DFT results

Mg₅Rh₆Sb (space group Immm) by r²SCAN -> imaginary part of the interband dielectric function at 3 eV 9.4, imaginary part of the interband dielectric function at 5 eV 7.1
Ba₃Pd₂Ge₄ (space group C2/m) by r²SCAN -> shear elastic modulus 26.3 GPa, Young's modulus 67.8 GPa, negative ratio of transverse to axial strain 0.29, D_calc 6.21 g/cm³, incompressibility K 52.4 GPa, universal anisotropic index 0.32
BaGeF₄ (space group P4/nmm) by r2SCAN+rVV10 shifted to the HSE06 gap -> ordinary refractive index at 589 nm 1.77, n (E ∥ c, λ = 589 nm) 1.69
Tl5Np2Cl12 (space group P1) by r2SCAN+U -> formation enthalpy -1.6 eV/atom
Rb2BaFeO4 (space group I-4) by r2SCAN+SOC -> magnetocrystalline anisotropy K 0.85 MJ/m³, anisotropy energy E_ani 0.84 meV per magnetic atom
SbCl₂F₅ (space group P1̄) by r2SCAN+rVV10 -> calculated band gap 2.0 eV
SrRh₂Cu₃ (space group Cmcm) by r²SCAN -> Rh–Cu nearest-neighbor distance 2.51 Å, Cu–Cu nearest-neighbor distance 2.54 Å, Sr–Cu nearest-neighbor distance 3.03 Å
TlCu₂SnF₈ (space group P1̄) by r²SCAN -> calculated band gap 0.1 eV
MgZrPd₂Zn₂ (space group P3̄m1) by r²SCAN -> Mg-site Vzz -0.51 ×10²¹ V/m², EFG asymmetry parameter η at the Mg site 0.00, Mg NQCC (absolute value) 2.47 MHz, highest nuclear quadrupole resonance frequency of magnesium 0.742 MHz, Zr-site Vzz -3.72 ×10²¹ V/m², EFG asymmetry parameter η at the Zr site 0.00
La₅ZnSe₄ (space group I4/mmm) by r2SCAN+rVV10 -> bulk elastic modulus 68 GPa
HfTi4Sn (space group P6/mmm) by r²SCAN -> reflectance (λ = 450 nm) 53 %, reflectance (λ = 550 nm) 57 %, reflectance (λ = 633 nm) 57 %, reflectance (λ = 650 nm) 57 %
V₆Ge₂B (space group P6̄2m) by r²SCAN -> formation enthalpy -0.5 eV/atom
GeSiAsP (space group P3m1) by HSE06 -> calculated band gap 0.7 eV
LaGdZn₆Si₃ (space group P6̄) by r²SCAN -> total magnetic moment per atom 0.0 μB per atom
Ag4Ni3Sb2O10 (space group C2/m) by r2SCAN+U -> total magnetic moment per atom 0.0 μB per atom
Sr₂Au₄In₃Bi (space group P4̄m2) by r²SCAN -> formation enthalpy -0.6 eV/atom
K₃Sc(BO₃)₂ (space group P3̄m1) by r²SCAN -> electron mass m* in the basal (ab) plane 0.84 m_e, conduction-band effective mass along c 0.48 m_e
K₂Tl₃Br₅ (space group C2/m) by r2SCAN+rVV10 -> Bader volume averaged over K sites 22.4 Å^3, Bader volume averaged over Tl sites 33.5 Å^3, Bader volume averaged over Br sites 41.2 Å^3
Li2AgMnCl6 (space group P1) by r2SCAN+U -> calculated band gap 0.0 eV
TiMnAs₂ (space group P3̄m1) by r²SCAN -> Mn–As nearest-neighbor distance 2.58 Å, Ti–As nearest-neighbor distance 2.61 Å
Ca₅CuAg₂ (space group Pbam) by r²SCAN -> occupation n_3d per Cu atom 9.9, barycentre of the filled part of the Cu 3d band referenced to the Fermi energy -3.16 eV, occupation n_4d per Ag atom 9.9, barycentre of the filled part of the Ag 4d band referenced to the Fermi energy -5.02 eV
RbAg₂PSe₄ (space group I4̄2m) by r2SCAN+rVV10 -> P–Se nearest-neighbor distance 2.22 Å, Ag–Se nearest-neighbor distance 2.70 Å, Rb–Se nearest-neighbor distance 3.34 Å
Rb₂Au₂Pb (space group C2/c) by r²SCAN -> CIELAB lightness L* 73, a* (CIELAB colour) 0.00, colour coordinate b* 0.00, metric chroma C*ab 0.00
Au₇P₁₀I (space group P6̄2m) by r²SCAN -> E_above_hull 15 meV atom⁻¹, cohesive energy 3.46 eV/atom, D_calc 7.96 g/cm³, formation energy with SOC -0.175 eV/atom
RbTlGa2Cl8 (space group R-3) by r2SCAN+SOC -> r²SCAN energy gap with spin-orbit interaction 5.03 eV
CaZn4 (space group Cmcm) by r²SCAN -> Ca-3d N(EF) per eV per Ca atom 0.86, Zn-3d N(EF) per eV per Zn atom 0.007
Sc₂Rh₅GeB₂ (space group P4/mbm) by r²SCAN -> CIELAB lightness L* 75, a* (CIELAB colour) -4, colour coordinate b* 4, metric chroma C*ab 5
Na₂PdC₂ (space group P3̄m1) by r²SCAN -> shear elastic modulus 21.4 GPa, Young's modulus 56.0 GPa, negative ratio of transverse to axial strain 0.31, D_calc 3.27 g/cm³, incompressibility K 35.1 GPa, universal anisotropic index 14
Tl2CeO2F2 (space group I4/mmm) by r²SCAN -> hole eff. mass (ab plane) 1.5 m_e, m*h,∥c 0.58 m_e
Sr₂LaPaAs₄ (space group P2/m) by r2SCAN+rVV10 -> average volume per atom 29 Å³ per atom
Ba7Bi2SbO2 (space group I4/mmm) by r2SCAN+rVV10 -> mean net atomic charge of Ba from Bader analysis 1.24 e, mean net atomic charge of Bi from Bader analysis -1.87 e, mean net atomic charge of Sb from Bader analysis -1.98 e, mean net atomic charge of O from Bader analysis -1.49 e
CeY₂UO₈ (space group Pmmm) by r²SCAN -> valence-band separation Ev1 − Ev2 0.31 eV